{"formula": "Fe5Co", "sg": "P-62m", "xc": "TASK", "density of states within about 0.4 eV of the Fermi energy [states/eV per atom]": 1.294}
{"formula": "Ti8CO", "sg": "No. 225", "xc": "HSEsol", "density of states within about 0.4 eV of the Fermi energy [states/eV per atom]": 0.725, "modulus of rigidity (Hill average) [GPa]": 92.33, "VRH-averaged elastic modulus E [GPa]": 235.5, "maximum phonon frequency at Γ (simulation cell) [cm^-1]": 667.5, "energy of mixing ΔE_mix (reference states: Ti4O and Ti4C, both in space group Pm-3m) [meV atom⁻¹]": -31.03, "isotropic Poisson ratio (VRH)": 0.275}
{"formula": "Cd6STe5", "sg": "P-3m1", "xc": "optB86b-vdW", "remark": "doubtful", "density of states within about 0.4 eV of the Fermi energy [states/eV per atom]": 0.405}
{"formula": "Nb3TeSe8", "sg": "No. 12", "xc": "rVV10", "density of states within about 0.4 eV of the Fermi energy [states/eV per atom]": 0.581, "modulus of rigidity (Hill average) [GPa]": 21.01, "VRH-averaged elastic modulus E [GPa]": 53.81, "maximum phonon frequency at Γ (simulation cell) [cm^-1]": 265.1, "isotropic Poisson ratio (VRH)": 0.281, "longitudinal wave speed c_L in a polycrystal [km/s]": 3.412}
{"formula": "NiCu2", "sg": "No. 63", "case": "at the lattice parameters of TiCu2", "xc": "HSE06 hybrid DFT", "density of states within about 0.4 eV of the Fermi energy [states/eV per atom]": 0.346, "maximum phonon frequency at Γ (simulation cell) [cm^-1]": 167.7}
{"formula": "Hf2TiPt9", "sg": "No. 164", "case": "-2.25% equibiaxial strain in (0001), other strain components zero", "xc": "DFT-LDA", "density of states within about 0.4 eV of the Fermi energy [states/eV per atom]": 0.453}
{"formula": "TaMnPt2", "sg": "No. 69", "xc": "DFT (PBEsol)", "density of states within about 0.4 eV of the Fermi energy [states/eV per atom]": 0.617, "spin polarization P close to the Fermi level [%]": -17.64, "maximum atom-resolved spin moment [Bohr magnetons]": 2.820}
{"formula": "Ba2Cd2Au4ZnAg", "sg": "No. 21", "xc": "vdW-DF-C09", "density of states within about 0.4 eV of the Fermi energy [states/eV per atom]": 0.402}